DFT results

At the r²SCAN+D3(BJ) level, a 2D slab of WMoS3Se (P2/m) (1 layer) shows a conduction-band effective mass of 0.40 m₀.

According to PBEsol, Sb on the Si site (Sb_Si) in anticotunnite Mg2Si (1 in 16) has a near-Fermi-level density of states (DOS, window half-width ≈ 0.4 eV) of 0.217 states/eV per atom.